DFT results

Q: What does HSE06 on r2SCAN geometries give for a Zn atom (bonded to 5 O; 3.44 Å from the defect) at interstitial H (charge -1; as H on metal; nearest metals Zn at 1.7 Å, Ga at 1.9 Å, In at 3.0 Å, In at 3.3 Å and Zn at 3.4 Å) in amorphous InGaZnO4 (remark: such values missed their lab check; a learned potential made the glass; usually not the lowest form at this charge)?
A: The nuclear quadrupole coupling constant C_Q of ⁶⁷Zn is 21.8 MHz.